W (space group Im-3m), interstitial He at the 1/2⟨111⟩ 71° mixed dislocation, Burgers vector 1/2⟨111⟩, line along ⟨111⟩, glide plane (110), one defect per 8.2 Å of line by PBEsol -> nearest-neighbor distance of He at the dislocation core 1.74 Å, q_Löwdin(He) at the dislocation core 0.19 e, distance r from the core center, most stable site 1.6 Å, excess Voronoi cell volume at its preferred segregation site in the solute-free core 7.0 %
molybdenum (space group No. 229), mixed 1/2⟨111⟩ dislocation (character angle 71°) with an He interstitial, Burgers vector 1/2⟨111⟩, line along ⟨111⟩, glide plane (110), one defect per 8.1 Å of line by PBEsol -> He nearest-neighbour distance in bulk 1.9 Å, Löwdin partial charge of He in bulk material 0.23 e